Computed values

* ZnSnO3 (amorphous), reaction Zn-O + H2 → Zn-H + H-O of one molecule with one Zn-O bond, one 2 Å Zn–O bond chosen for a low transition state, attacked Zn bonded to 4 O, leaving O bonded to 1 Zn and 2 Sn at 102° and 117° to the bond, in the product: r2SCAN+rVV10 (remark: a learned potential made the glass; other bonds change too; reducing the cations instead may be far more favourable) distance from the attacked Zn to the leaving O 2.95 Å, distance from the attacked Zn to the molecule's attacking H 1.57 Å, distance from the molecule's attacking H to the transferred H 1.39 Å, distance from the leaving O to the transferred H 1.01 Å